Computed values

H replacing O in Ca4AsBiO in I4mm, no. 107 (1 in 5) was studied in r2SCAN meta-GGA, where its energy of substitution equals 5.98 eV.
Pb substituting for Ta in Ta2Si in I4/mcm (1 in 16) was studied in PET-MAD-S 1.6 (machine-learned potential), where its energy of substitution equals 3.87 eV.
Within r²SCAN+D3(BJ)-ATM+SOC, Zr substituting for Al (site 1 of 2) in D022 NbAl3 in I4/mmm (1 in 27) is found to have an energy of substitution of 1.01 eV.
Ag replacing Be in BeZn3Te4 in P3m1, no. 156 (1 in 4) was studied in r2SCAN meta-GGA, where its energy of substitution equals 1.03 eV.
Hg replacing B (site 4 of 4) in B3Si in C2/m, no. 12 (1 in 48) was studied in DFT (PBEsol), where its energy of substitution equals 5.61 eV.
Within r2SCAN meta-GGA, Pb replacing Bi in LaBiAl2O6 in R32, no. 155 (1 in 4) is found to have an energy of substitution of 1.03 eV.
Within DFT-LDA, Sn replacing As (site 1 of 2) in Ga4As3Sb in Pmm2, no. 25 (1 in 12) (remark: doubtful: it includes the strain energy of another functional's geometry) is found to have an energy of substitution of 1.08 eV.
Within DFT (PBEsol), Mg replacing Sc (14-fold site) in Sc3VRu4 in P4/mmm, no. 123 (1 in 12) is found to have an energy of substitution of 1.33 eV.
Sn replacing Al in ZrRhAl2 in P4/mmm, no. 123 (1 in 16) was studied in r²SCAN+SOC, where its energy of substitution equals 0.91 eV.
Within DFT-LDA, Fe replacing Mn in VMoMn4 in F-43m, no. 216 (1 in 16) (remark: doubtful: it includes the strain energy of another functional's geometry) is found to have an energy of substitution of 0.04 eV.
Sb replacing Bi in Mg2InBi in P4/mmm, no. 123 (1 in 8) was studied in HSE06 hybrid DFT, where its energy of substitution equals -0.14 eV.
A substitutional Mg dopant (14-fold site) in Cr in Pm-3n, no. 223 (1 in 32) was studied in DFT (PBEsol), where its energy of substitution equals 2.47 eV.
Within N12, Br replacing O (3-fold site) in HfNb3O6 in R-3, no. 148 (1 in 24) (remark: doubtful: it includes the strain energy of another functional's geometry) is found to have an energy of substitution of 5.12 eV.
Within r²SCAN+rVV10, Br substituting for I in AgHgSI in P212121 (1 in 8) is found to have an energy of substitution of -0.19 eV.
Within MACE-MPA-0 (machine-learned potential), Mn replacing Si (site 2 of 3) in Nb5Si3 in Fmmm, no. 69 (1 in 12) is found to have an energy of substitution of 2.04 eV.
Si replacing B (site 6 of 6) in B6As5Sb in Pm, no. 6 (1 in 24) was studied in MS0 (remark: doubtful: it includes the strain energy of another functional's geometry), where its energy of substitution equals 2.10 eV.
Within DFT (PBEsol), Pt replacing Pd in Y3PdAg2 in P4/mmm, no. 123 (1 in 4) is found to have an energy of substitution of -0.72 eV.
Within AM05, P replacing B in AlB2-type ScB2 in P6/mmm, no. 191 (1 in 16) (remark: doubtful: it includes the strain energy of another functional's geometry) is found to have an energy of substitution of -0.43 eV.
Ir replacing Nb (7-fold site) in Nb5Te4 in I4/m, no. 87 (1 in 15) was studied in HSE06 hybrid DFT, where its energy of substitution equals 1.06 eV.
Within DFT (PBEsol), Ni replacing Cu (site 2 of 3) in Y6CoCu5 in C2/m, no. 12 (1 in 10) is found to have an energy of substitution of -0.25 eV.
Within AM05, Pb replacing Sb in Y5Sb3 in P63/mcm, no. 193 (1 in 12) (remark: doubtful: it includes the strain energy of another functional's geometry) is found to have an energy of substitution of 1.13 eV.
W replacing Ta (site 2 of 4) in Ta7Mo in P2/m, no. 10 (1 in 28) was studied in HSE06 hybrid DFT, where its energy of substitution equals -0.07 eV.
Within optPBE-vdW, Se replacing Te in Th3P4-type La3Te4 (1 in 16) (remark: doubtful: it includes the strain energy of another functional's geometry) is found to have an energy of substitution of -0.59 eV.
As replacing Po (6-fold site) in RaPo3 in P4/mbm, no. 127 (1 in 24) was studied in r2SCAN meta-GGA, where its energy of substitution equals 1.07 eV.